Simulation summary

At the PBE+D3(BJ) level, HfSnCl8 [P2] (1 + 1 superlattice) (remark: doubtful) shows a CBM effective mass of 3.05 m₀.